First-principles data

transition-state theory on ωB97M-V//r2SCAN+rVV10 predicts that the reaction [C2H3O2]* + MoO2Br2 → Br* + [C2H3O2]MoO2Br at a full inhibitor layer of acetic acid (bound by AcOH + OH* → C2H3O2* + H2O; 3.4 per nm²), less one molecule per cell, on a-SiO2 slab with 4.1 surface OH per nm² (1.45 nm² slab cell, gas phase at 10 Pa) (remark: not checked against measurements; one patch of a glass that a learned potential made; the slab has a lower form; with estimated vibrations) has a log10 of the rate constant of the reaction from the adsorbed state in s⁻¹ (400 °C) of -1.5.
transition-state theory on ωB97M-V//r2SCAN+rVV10 gives the reaction N-H* + Hf(MeCp)2Me2 → N-Hf(MeCp)2Me* + CH4 (Hf(MeCp)2Me2 = dimethylbis(methylcyclopentadienyl)hafnium) at a full inhibitor layer of acetylacetone (enol) (bound by Hacac + NH2* → C5H7O2* + NH3; 3.4 per nm²) on a-Si3N4 with 4.3 NH2/nm² and 4.3 NH/nm² (1.16 nm² slab cell, gas phase at 10 Pa) (remark: not checked against measurements; from a constrained structure, not a true saddle; its edge-sharing tetrahedra may be unusually reactive; one patch of a glass that a learned potential made; the slab has a lower form; with estimated vibrations) a log10 of the rate constant of the reaction from the adsorbed state in s⁻¹ (250 °C) of -71.4.
transition-state theory on rev-vdW-DF2//r2SCAN+rVV10 gives the reaction OH* + EtSH → SEt* + H2O (EtSH = ethanethiol) on a-Al2O3 slab with 7.2 surface OH per nm² (1.11 nm² slab cell, gas phase at 10 Pa) (remark: this method missed its lab check on sticking probabilities; an unconfirmed saddle; one patch of a glass that a learned potential made; other bonds change too; the slab has a lower form; with estimated vibrations) a log10 of the rate constant of the reaction from the adsorbed state in s⁻¹ (250 °C) of 5.6.
transition-state theory on rev-vdW-DF2//r2SCAN+rVV10 predicts that the reaction [S]* + AlMe3 → Me* + [S]AlMe2* (AlMe3 = trimethylaluminium) at a full inhibitor layer of butanethiol (bound by BuSH → C4H9* + S* + ½ H2; 2.7 per nm²) on bare (110) face of tungsten (1.48 nm² slab cell, gas phase at 10 Pa) (remark: not checked against measurements; with estimated vibrations) has a log10 of the rate constant of the reaction from the adsorbed state in s⁻¹ (250 °C) of 1.8.